DFT results

(112̄0)-oriented trigonal Al₂AsInP₂ surface (P3m1), 4.0 Å thick by DFT (r2SCAN) => electron affinity 3.6 eV
Sc5In2N7 (C2/m) by DFT (r2SCAN) => calculated largest Eg near the Fermi energy 1.262 eV, calculated HOMO-LUMO gap 1.262 eV
(101̄0)-oriented trigonal AlGa₂N₃ surface (P3̄m1), 7.7 Å thick by DFT (PBEsol) (remark: doubtful: it includes the strain energy of another functional's geometry) => specific surface energy 3.4 J m⁻²
(112̄0)-oriented trigonal AuCu₂In₂Ni surface (P3m1), 4.4 Å thick by DFT (LDA) => WF 4.6 eV